Simulation summary

| Formula | Space group | System | Theory | Remark | Approximate Ru share of the projected DOS at the Fermi level [%] | Approximate Al share of the projected DOS at the Fermi level [%] |
|---|---|---|---|---|---|---|
| RuAl | Pm-3m | antisite disorder, long-range order parameter 0.91, where 1 is ordered and 0 random | r²SCAN on PBEsol geometries | run without spin, though such a defect may be magnetic | 100 | 0.0 |